First-principles data

According to LDA (VWN), Ag$_{\mathrm{Sn}}$ in 2H-SnS$_{2}$ (1 in 9) has a net spin magnetisation per cell of 0.902 Bohr magnetons and a largest local magnetic moment (spin contribution) of 0.160 Bohr magnetons.
According to HSE, the (110) surface of Ru3GeSi2 (P4/mmm) (6.2 Å film) (remark: doubtful: it includes the strain energy of another functional's geometry) has a surface energy of 1.79 J/m².
According to r²SCAN, Bi substituting for Cu in L11 PtCu (R-3m) (1 in 16) has a cell parameter a of 2.740 Å, a c lattice constant of 12.94 Å, a doped-site bond distance d$_{avg}$, averaged over the 12 nearest neighbours of 2.823 Å and a relative change in volume per atom of 2.998 %.
According to GGA-PBEsol, the L21 GdPd$_{2}$In (110) surface (7.1 Å film) has a magnetic moment of 1.79 μB per atom.
At the r²SCAN level, the (001) surface of Ti2Ta2C3 (C2/m) (5.2 Å film) shows a WF of 3.34 eV.
According to rev-vdW-DF2, the W$_{2}$RuPt (100) surface (I4/mmm) (7.8 Å film) (remark: doubtful) has a DOS within ~0.2 eV of E$_{F}$ of 0.931 states/eV per atom.
According to HSE, Mg$_{2}$LaPd (Cmcm) has a calculated energy gap of 0.00 eV.
At the GGA-PBEsol level, Ca2Fe2Ge2N (C2/m) shows a calculated energy gap of 0.00 eV.
According to vdW-DF3-opt2, VRh$_{3}$Ga$_{2}$ (P4/mmm) has a DOS within ~0.2 eV of E$_{F}$ of 0.509 states/eV per atom.
At the HSE level, the Sb$_{4}$SeTe$_{5}$ (100) surface (Imm2) (8.7 Å film) (remark: doubtful: it includes the strain energy of another functional's geometry) shows a surface energy of -0.01 J/m².
At the r²SCAN+rVV10+SOC level, Hf$_{2}$TaS$_{2}$Se$_{4}$ (P3m1) shows a DOS within ~0.4 eV of E$_{F}$ of 0.268 states/eV per atom.
According to HSE03, CaCu$_{6}$Si$_{2}$ (P4/mmm) has a DOS within ~0.4 eV of E$_{F}$ of 0.241 states/eV per atom.
At the GGA-PBEsol level, Ga$_{\mathrm{Sn}}$ in SnGe$_{5}$SeTe$_{5}$ (P1) (1 in 4) shows a cell parameter a of 4.144 Å, a unit-cell edge length b of 7.235 Å, a c lattice constant of 11.22 Å, a doped-site bond distance d$_{avg}$, averaged over the 6 nearest neighbours of 2.980 Å and a relative change in volume per atom of -1.454 %.
At the HSE level, Zn$_{\mathrm{Au}}$ (site 4 of 4) in Ba$_{2}$Au$_{5}$As$_{3}$ (C222) (1 in 15) shows a DOS within ~0.4 eV of E$_{F}$ of 0.284 states/eV per atom.
According to HSE, the CaMnIrGe$_{2}$ (100) surface (I$\bar{4}$m2) (6.0 Å film) has a calculated energy gap of 0.00 eV.
At the r²SCAN level, BaCuNiF6 (C2) shows a photon energy at which the absorption coefficient reaches 10 μm⁻¹ of 5.851 eV, a R(589 nm) of 4.380 %, an index of refraction at 589 nm of 1.529, an absorption index k at 589 nm of 0.000, an index of refraction at 193 nm of 1.581 and an absorption index k at 193 nm of 0.225.